DFT results

[RPBE on rescaled rev-vdW-DF2 geometries] outward diffusion of N at the Si-terminated C49-TiSi2(021) surface, axes a < c < b, the most weakly bound atom of an adsorbed layer of 9.8 N atoms/nm² (8 per cell), with the others left on the surface, from its most stable site up to 2.37 Å deep to that on the surface (remark: not checked against measurements; the real surface would probably be partly covered by its own adatoms; the layer reconstructs the surface, and other reconstructions may be lower; a whole plane shifted sideways, so it may depend on the slab's size; a lower route may have been missed; the highest saddle may be that of a move along the surface): E_a (overall, without ZPE) = 0.69 eV
[B3LYP-D4/C-PCM with no outer waters] [Pt(C2O4)2]2- (solvent: water), square planar, singlet, ligand bound by 4 carboxyl O; ligand, in any protonation state: oxalate: r(Pt–O_carboxyl) = 2.029 Å
[rev-vdW-DF2] [CH3][N]1[SiH]2[N]([CH3])[C]12[CH3] adsorbed on Ni/Si-terminated NiSi(010) (axes b < a < c) (remark: a pose with a barely broken bond is lower; some starts fell apart, so it may be short-lived): silicon–carbon bond length in the adsorbate = 2.33 Å, C–C bond distance in the adsorbate = 1.51 Å
[harmonic transition-state theory on r2SCAN+rVV10//rev-vdW-DF2] reaction Ru(acac)2(CO)2* + H* → Ru(acac)(CO)2* + Hacac* on Ru(0001), Hacac: acetylacetone (enol), acac: acetylacetonate (remark: the same calculation in rev-vdW-DF2 missed its lab check on barriers; a lower path, on which other bonds change too, may exist; an H atom lies under the surface at this top, so a lower path may exist; only an estimate, as no saddle converged): log10 of the forward rate constant in s⁻¹ at 200 °C, per site at unit coverages = 0.1, log10 of the forward rate constant in s⁻¹ at 300 °C, per site at unit coverages = 2.6, log10 of the forward rate constant in s⁻¹ at 400 °C, per site at unit coverages = 4.4
[ωB97X-D3(BJ)] gaseous Nb(BCl2NC(CH3)3)(N(CH3)2)3Cl (remark: a species has a lower, rearranged form): permanent dipole moment = 6.06 D
[DFT (r2SCAN)] baddeleyite (ZrO2), pair made of substitutional chlorine on the oxygen site and a zirconium vacancy defect, O site (3 × Zr, 2.05–2.16 Å), q = -1 (remark: such values missed their lab check): O 1s initial-state CLS (binding-energy scale, perfect-crystal reference) of one atom at a distance of 2.0 Å from the defect centre = 2.00 eV, initial-state O 1s BE shift vs. pristine bulk (one atom at 2.6 Å from the defect center, lower-valued of 2 distinct environments there) = -0.82 eV, initial-state O 1s core-level binding energy shift relative to the pristine crystal for an atom 2.6 Å from the defect center (higher value of 2 inequivalent site types at that distance) = -0.67 eV, O 1s initial-state CLS (binding-energy scale, perfect-crystal reference) of one atom at a distance of 2.8 Å from the defect centre = -0.73 eV, O 1s initial-state CLS (binding-energy scale, perfect-crystal reference) of one atom at a distance of 3.1 Å from the defect centre = -0.07 eV, initial-state O 1s core-level binding energy shift relative to the defect-free crystal for an atom 3.2 Å from the defect center (4th highest value among 4 inequivalent site types at that distance) = -0.68 eV
[r2SCAN+rVV10 on rev-vdW-DF2 geometries] pristine (110) surface of rutile TiO2, ordered monolayer of the alcohol C12H26O (R-OH → RO* + H*, R = dodecyl, H* on a surface anion) (remark: not checked against measurements; sensitive to the slab's thickness; a small difference, which magnifies errors; at one density or more, not every molecule is bonded to the surface; at one density or more, protons moved, so the layer isn't quite the equation's product): energy change per molecule added on taking the packing density from 3.49 to 5.23 per nm² (negative if energy is released) = -1.3 eV
[r2SCAN on HSE06 geometries] beta-Ga2O3, pair made of substitutional beryllium on the gallium site and substitutional lithium on the gallium site, charge 0, spin 1/2, on the Ga site with 4 O at a mean 1.84 Å and the Ga site with 4 O at a mean 1.84 Å, about C1 symmetry, nucleus: Ga with 4 O at 1.82 to 1.86 Å, 3.14 Å from the atom with the most spin: C_Q(⁶⁹Ga) = 18.3 MHz, net spin within the atom's Voronoi cell = -0.004 electrons
[B3LYP-D4/C-PCM] B–N bond cleavage in B(NH2)2–NHB(NH2)2 (cluster model of BN) by aqueous HF, 3 additional explicit H₂O, etchant at 1 mol L⁻¹, associative reaction path (remark: this method missed its lab check; probably overstates the barrier, as another protonated group would leave first): G(top) − G(bottom) at 25 °C for the two points that set the ωB97M-V barrier = 31.9 kJ mol⁻¹
[PBEsol on r2SCAN geometries] Si(100)-(2×1), with one Br on each dimer atom, recoil ejection of SiBr from the surface, kick along the outward normal to the group SiBr as a whole, which has 3 Si-Si bonds to the surface and whose Si lies 2.10 Å below the highest atom, 1.18 nm² cell at 0 K (remark: the same calculation in r2SCAN missed its lab check on differences between elements' cohesive energies): E_removal (neutral SiBr to infinite separation, unrelaxed) = 6.11 eV
[BEEF-vdW on rescaled rev-vdW-DF2 geometries] Sc_Al defect in the topmost plane of the Al-terminated (100) surface of RuAl (remark: the same calculation in rev-vdW-DF2 missed its lab check on pure metals): substitution energy of Sc for Al relative to bulk Sc and bulk Al = -0.53 eV, E_segr from a like site at 5.8 Å depth to this site (negative if exothermic) = -0.77 eV
[RPBE on r2SCAN+rVV10 geometries] shorted metal-ferroelectric-metal structure of Pca2_1 Hf0.5Zr0.5O2(001) with Ti-terminated TiN(111) as top and bottom electrodes, single-domain ordered alloy with 8 cation layers, abrupt contacts to rock-salt TiN strained to the film's lattice, zero of polarization at cubic fluorite, polarized toward the top contact, where 1/2 H is added per outermost cation (remark: not checked against measurements; the reference film became distorted at an interface; includes any change in the interface's reconstruction): energy change from the stoichiometric interface, relative to H2 at 0 K, uncorrected = -0.59 eV per H added